Computed values

1. BiSbTe2 (P3m1, #156), neutral Sb(Te) (site 5 of 6), 36 atoms/cell: DFT-LDA mean outward shift of the defect site's first shell of neighbours -0.073 Å, largest shift of a host atom 0.085 Å
2. In4Sb3As (P-43m), neutral As vacancy, 32-atom cell: DFT (PBEsol) mean outward shift of the defect site's first shell of neighbours -0.308 Å, largest shift of a host atom 0.308 Å
3. AlBP2 (P3m1, #156), neutral B(Al) (site 1 of 3), 48 atoms/cell: DFT (r2SCAN) mean outward shift of the defect site's first shell of neighbours -0.247 Å, largest shift of a host atom 0.396 Å
4. zinc-blende GaP (F-43m, #216), neutral v(Ga), 32 atoms/cell: DFT (PBEsol) mean outward shift of the defect site's first shell of neighbours -0.151 Å, largest shift of a host atom 0.151 Å
5. ordered Cd0.2Zn0.8S (Cm, #8), neutral v(Zn) (site 4 of 4), 30 atoms/cell: DFT (PBEsol) mean outward shift of the defect site's first shell of neighbours -0.037 Å, largest shift of a host atom 0.101 Å
6. MgC4H4O4 (C2, #5), neutral v(O) (site 1 of 2), 26 atoms/cell: DFT (PBEsol) mean outward shift of the defect site's first shell of neighbours -0.129 Å, largest shift of a host atom 0.674 Å
7. GeSi3 (Pm), neutral Ge vacancy (site 3 of 3), 24-atom cell: DFT (r2SCAN) (remark: doubtful: the cells may differ in a second way, such as a distortion that only some of them made, so their differences needn't come from the stated change) mean outward shift of the defect site's first shell of neighbours 0.172 Å, largest shift of a host atom 0.797 Å
8. InNa3O2 (Pmmm), neutral Na vacancy (12-fold site), 24-atom cell: DFT (r2SCAN) mean outward shift of the defect site's first shell of neighbours 0.101 Å, largest shift of a host atom 0.104 Å
9. ordered Sn0.5Ge1.5SiN4 (R3m, #160), neutral v(Ge), 28 atoms/cell: DFT (PBEsol) mean outward shift of the defect site's first shell of neighbours 0.143 Å, largest shift of a host atom 0.279 Å
10. CsBaSb4 (Pm), neutral Ba vacancy, 36-atom cell: DFT (PBE) mean outward shift of the defect site's first shell of neighbours -0.037 Å, largest shift of a host atom 0.541 Å
11. Mg3ZnF8 (Pmmm), neutral F vacancy (site 2 of 4), 36-atom cell: DFT (PBE) mean outward shift of the defect site's first shell of neighbours -0.088 Å, largest shift of a host atom 0.165 Å
12. Rb2MnS2 (Ibam), neutral Mn vacancy, 30-atom cell: DFT (r2SCAN) (remark: not the ground state) mean outward shift of the defect site's first shell of neighbours 0.312 Å, largest shift of a host atom 0.586 Å